compound & system & functional & remark & infrared intensity (per cell, field normal to the surface) [km/mol] \\
\hline
clean, 2×1-reconstructed (001) face of silicon & band of the wag of PH2 bonded to Si (one mode per cell) at the reacting site after the step PH3(g) → PH2* + H* (at the two atoms of one dimer (bare Si and bare C)), computational cell 2.4 nm² in area & rev-vdW-DF2 & not checked against measurements; the product may have lower forms & 0.1 \\